Simulation summary

Within r2SCAN meta-GGA, hexagonal molybdenum selenide (Mo9Se11) in P6_3/m is found to have a mean Bader charge (Mo) of 0.81 e and a mean Bader charge (Se) of -0.66 e.